Computed values

Task: estimate the DFT-PBEsol result for Mg3IrO6 in R-3 (-1% biaxial strain in the (0001) plane).
Answer: spectral reflectance at 589 nm 30.65 %, index of refraction n for 589 nm light 1.615, extinction coefficient at 589 nm 1.574, index of refraction n for 193 nm light 1.995 and extinction coefficient at 193 nm 1.322

Q: What does DFT-PBEsol give for Ti3TaIn2C2 in P3m1?
A: The average DOS within approximately ±0.2 eV of the Fermi level is 0.362 states/eV per atom, the VRH shear modulus G is 106.5 GPa, the isotropic Young's modulus in the Voigt–Reuss–Hill (VRH) scheme is 259.2 GPa, the elastic stiffness coefficient c$_{11}$ is 306.9 GPa, the elastic stiffness coefficient c$_{12}$ is 75.32 GPa and the elastic stiffness coefficient c$_{13}$ is 85.01 GPa.

Task: estimate the DFT (LDA) result for Pb$_2$CdSnTe$_4$ in Imma, no. 74 (ordered Imma structure with 46% unlike-atom pairs).
Answer: theoretical band gap E$_g$ 0.00 eV

Q: What does PBEsol+DMFT give for Os2Co3Ge in P-3m1 (on the lattice of Fe2Co3Ge)?
A: The max. long-lived d moment (PM state) is 0.295 Bohr magnetons, the largest equal-time local magnetic moment of any d shell is 1.423 Bohr magnetons and the quasiparticle mass enhancement factor m*/m$_b$ is 1.358.